[RPBE//rev-vdW-DF2] the reaction PH3* → PH2* + H* on Si-terminated Mo5Si3(110): activation energy (E_a) relative to the adsorbed reactant state = 0.03 eV, E_TS − E(gas-phase reactant) = -0.76 eV